sodium hydroselenide (NaHSe) (space group P4/nmm, no. 129)
functional: r2SCAN+D4
hole mass (harmonic mean over directions): 1.145 m_e

corundum-type Ta2Mg4O9, (11-20) biaxial strain, ε_∥ = +3%, ε_⊥ = 0
functional: PBEsol
remark: doubtful
hole mass (harmonic mean over directions): 1.230 m_e

tetragonal SrSnO3 (space group I4/mcm), +1.5% biaxial strain in the (001) plane
functional: N12
remark: doubtful
hole mass (harmonic mean over directions): 1.916 m_e

PbCaK2I6 (space group Fm-3m, no. 225)
functional: MGGAC
hole mass (harmonic mean over directions): 1.738 m_e
median energy of the optical transitions: 7.133 eV